Measurements on the interface of AlAs with ZnSe find a valence band offset of 0.2 eV (in size, (001) face, Se-rich interface). According to DFT-HSE06, the AlAs(100)/ZnSe(100) heterojunction, coincidence cell 2 has a valence band discontinuity ΔE$_{v}$ (positive if higher in the film) of 0.18 eV. According to r2SCAN+rVV10, the 1T-Nb$_{2}$CS$_{2}$ homobilayer (remark: this method failed a lab check: work of separation) has a work of separation W$_{sep}$ of 0.394 J/m2. According to dielectric-dependent PBE0, an a-BeO$_{0.61}$N$_{0.26}$ gate dielectric on 4H-SiC (remark: a learned potential made the glass) has a computed energy gap of the insulator of 6.585 eV. According to r2SCAN+rVV10, a film of SiS$_{2}$(100) on CdTe(111)B has a W$_{sep}$ of 0.18 J/m2, a shortest interatomic distance across the interface of 2.76 Å and an interface dipole of -0.76 eV. At the r2SCAN+rVV10 with HSE06 band edges level, SrZn2As2(10-11)/K2PtCl4(111) shows a valence band discontinuity ΔE$_{v}$ (positive if higher in the film) of 2.40 eV and a conduction band discontinuity ΔE$_{c}$ (positive if higher in the film) of 0.41 eV. At the a dielectric-dependent hybrid + SOC level, the YAl$_{0.25}$Lu$_{0.75}$O$_{3}$/Sr$_{0.5}$Pb$_{0.5}$TiO$_{3}$ interface, strained to NdScO$_{3}$ (001) shows a valence band discontinuity ΔE$_{v}$ (positive if higher in the first layer) of -0.653 eV, a computed bandgap of the first layer of 6.266 eV and a computed bandgap of the second layer of 2.633 eV. According to DFT-r2SCAN, a V$_{2}$AlC contact to H-terminated diamond(111) has an interfacial energy per unit area (γ$_{int}$) of 1.19 J/m2. At the r2SCAN+rVV10 level, a film of CuTe(001) on CdZnTe$_{2}$(001) [zincblende (100)] shows a shortest interatomic distance across the interface of 3.23 Å and an interface dipole of -0.44 eV.